| Crystal | Symmetry | System | Method | Result |
|---|---|---|---|---|
| orthorhombic Ti3Nb3Ga2 | Pmm2 | - | DFT-PBEsol | volume 16.2 Å³/atom |
| edgarbaileyite (Hg6Si2O7) | - | ε = +1% along [010], all other strain components zero | DFT-PBEsol | electron effective mass 0.44 m_e |
| tetragonal ZnNi2O4 | I4_1/a | - | DFT (LDA) | density of states within about 0.4 eV of the Fermi level 0.549 states/eV per atom; spin polarisation near the Fermi level 78.18 %; largest spin moment on one atom 0.723 μB |
| rhombohedral GeHfCSn | R3m | - | PET-OMAD-S (machine-learned potential) | lowest optical phonon at the zone centre (negative if imaginary) 62.07 cm⁻¹ |
| trigonal Al2BN3 | P3m1 | - | B3LYP | theoretical smallest direct gap 6.443 eV |
| Al4P3As | Cm | - | DFT-PBE | theoretical smallest direct gap 1.750 eV |
| CuZnO2 | Pmma | - | DFT (LDA) | density of states within about 0.4 eV of the Fermi level 0.342 states/eV per atom |
| Bi2SeTe2 | - | sheet, +2% uniaxial strain in its plane, at right angles to a shortest lattice vector | DFT-r2SCAN | hole mass (harmonic mean over directions) 0.558 m_e |